{"formula": "diamond (C)", "case": "Be_C-O_C pair, net spin 1 μB at charge -1 and 0 μB at charge -2", "xc": "HISS", "remark": "such values missed their lab check", "emission width at 0 K (electron capture at charge -1) [eV]": 0.31, "emission width at 0 K (hole capture at charge -2) [eV]": 0.35}
{"formula": "monoclinic HfO2", "sg": "P21/c", "case": "Ta on Hf's site next to interstitial H, net spin 0 μB at charge 0 and 1 μB at charge -1", "xc": "r2SCAN meta-GGA", "remark": "the host also self-traps holes; such values missed their lab check", "emission width at 0 K (hole capture at charge -1) [eV]": 0.50}
{"formula": "beta-Ga₂O₃", "sg": "C2/m, #12", "case": "Li_Ga-Hᵢ pair, on the Ga site with 4 O neighbours at a mean 1.84 Å, net spin 1 μB at charge 0 and 0 μB at charge -1", "xc": "HISS", "remark": "such values missed their lab check", "emission width at 0 K (electron capture at charge 0) [eV]": 0.64}
{"formula": "diamond-cubic Ge", "case": "P_Ge-P_Ge pair, net spin 1 μB at charge +1 and 0 μB at charge 0", "xc": "HISS", "remark": "the pair isn't bound at some charges; such values missed their lab check", "emission width at 0 K (electron capture at charge +1) [eV]": 0.14, "emission width at 0 K (hole capture at charge 0) [eV]": 0.13}
{"formula": "HfZrO₄", "sg": "Pc, #7", "case": "Va_O-Va_O pair, on the O site with 2 Hf + 2 Zr neighbours at a mean 2.19 Å and the O site with 2 Hf + 2 Zr neighbours at a mean 2.19 Å, net spin 1 μB at charge +1 and 0 μB at charge 0, in a metastable form at charge +1", "xc": "HISS", "remark": "such values missed their lab check", "emission width at 0 K (electron capture at charge +1) [eV]": 0.46}
{"formula": "4H-SiC", "case": "Mg_Si-Si_C pair, on the quasi-cubic site of C and the quasi-cubic site of Si, net spin 1 μB at charge +1 and 0 μB at charge 0, in a metastable form at charge +1", "xc": "HSE06 hybrid DFT", "remark": "one charge is never the lowest (negative U); such values missed their lab check", "emission width at 0 K (electron capture at charge +1) [eV]": 0.32}
{"formula": "bixbyite In2O3", "sg": "Ia-3", "case": "interstitial N, net spin 2 μB at charge +1 and 1 μB at charge 0", "xc": "HISS", "remark": "the host also self-traps holes; such values missed their lab check", "emission width at 0 K (hole capture at charge 0) [eV]": 0.53}
{"formula": "monoclinic ZrO₂", "sg": "P2₁/c, #14", "case": "Sn_Zr center, net spin 1 μB at charge -1 and 0 μB at charge -2", "xc": "HISS", "remark": "one charge is never the lowest (negative U); the host also self-traps holes; such values missed their lab check", "emission width at 0 K (hole capture at charge -2) [eV]": 0.60}
{"formula": "orthorhombic Si₂N₂O", "sg": "Cmc2₁, #36", "case": "Cr_Si center, net spin 2 μB at charge 0 and 3 μB at charge -1", "xc": "HISS", "remark": "such values missed their lab check", "emission width at 0 K (electron capture at charge 0) [eV]": 0.65, "emission width at 0 K (hole capture at charge -1) [eV]": 0.65}
{"formula": "Si-I", "case": "Se_Si-Niᵢ pair, net spin 0 μB at charge +2 and 1 μB at charge +1", "xc": "r2SCAN meta-GGA", "remark": "such values missed their lab check", "emission width at 0 K (electron capture at charge +2) [eV]": 0.07, "emission width at 0 K (hole capture at charge +1) [eV]": 0.07}
{"formula": "alpha-Al₂O₃", "sg": "R3̄c, #167", "case": "Moᵢ center, net spin 3 μB at charge +3 and 2 μB at charge +2", "xc": "r2SCAN meta-GGA", "remark": "the same atoms are lower as another defect; such values missed their lab check", "emission width at 0 K (electron capture at charge +3) [eV]": 0.74}
{"formula": "wurtzite AlN", "sg": "P6₃mc, #186", "case": "Sc_Al-Va_Al pair, net spin 2 μB at charge -1 and 1 μB at charge -2", "xc": "HISS", "remark": "such values missed their lab check", "emission width at 0 K (electron capture at charge -1) [eV]": 0.59, "emission width at 0 K (hole capture at charge -2) [eV]": 0.58}